Computed values

We ran r2SCAN+rVV10 on ZnMe2 adsorbed on amorphous Al2O3 with 7.2 OH per nm² (coverage 0.90 per nm², intact) (remark: one small patch, and a learned potential made the glass; the surface is metastable, as it has a lower form) and found that its d$_{min}$(Zn_ads-O_surf) is 2.35 angstrom and its maximum change in Zn–C bond length upon adsorption is 0.038 angstrom.
We ran r2SCAN+rVV10 on ZnCl$_2$ on the wurtzite ZnO(10-10) facet, hydroxylated with 3.0 terminal and 3.0 bridging OH per nm² and carrying 3.0 H$_2$O per nm² (coverage 0.75 per nm², intact) (remark: a bond of the surface opens) and found that its d$_{min}$(Zn_ads-O_surf) is 1.99 angstrom, its d$_{min}$(H···Cl) for O-H···Cl hydrogen bonds donated by the surface is 2.10 angstrom and its maximum change in Zn–Cl bond length upon adsorption is 0.211 angstrom.
We ran r2SCAN+rVV10 on ZnEt2 adsorbed on hydroxylated β-Ga2O3(010), with 5.8 terminal OH and 5.8 bridging OH per nm² (coverage 0.73 per nm², intact) and found that its d$_{min}$(Zn_ads-O_surf) is 2.40 angstrom and its maximum change in Zn–C bond length upon adsorption is 0.043 angstrom.
We ran r2SCAN+rVV10 on α-cristobalite SiO$_2$(101) (4.9 single silanols per nm²) with adsorbed ZnCl$_2$ (coverage 0.61 per nm², intact) and found that its d$_{min}$(Zn_ads-O_surf) is 2.12 angstrom, its d$_{min}$(H···Cl) for O-H···Cl hydrogen bonds donated by the surface is 2.12 angstrom and its maximum change in Zn–Cl bond length upon adsorption is 0.109 angstrom.